Calculated properties

At the r²SCAN level, monoclinic Rb₅Pb₆O₉ (#12) shows a magnetic moment of 0.00 μB per atom.
At the GGA-PBE level, hexagonal Cr₂B (#180) shows a magnetic moment of 0.00 μB per atom.
According to r²SCAN, cubic KGdPd₄ (#216) has a magnetic moment of 1.19 μB per atom.
According to GGA-PBE, hexagonal Li₂CuAs (#194) has a magnetic moment of 0.00 μB per atom.
At the r²SCAN level, orthorhombic Co₃P (#63) shows a magnetic moment of 0.70 μB per atom.
At the r2SCAN+rVV10 level, monoclinic Ba₂SbCl (#14) shows a magnetic moment of 0.00 μB per atom.
According to r²SCAN, Ta2ReRu (Fm-3m) has a magnetic moment of 0.00 μB per atom.
At the GGA-PBE level, monoclinic LiSrGaP₂ (#14) shows a magnetic moment of 0.00 μB per atom.
At the r²SCAN level, Sm2MgCu2 (P4/mbm) (remark: 4f moments left out) shows a magnetic moment of 0.00 μB per atom.
At the GGA-PBE level, orthorhombic PtUTe (#44) shows a magnetic moment of 0.94 μB per atom.
At the r²SCAN level, orthorhombic LaVO₂N (#33) shows a magnetic moment of 0.00 μB per atom.
At the vdW-DF3-opt2 level, rhombohedral HoAu₆ (#148) (remark: 4f moments left out) shows a magnetic moment of 0.00 μB per atom.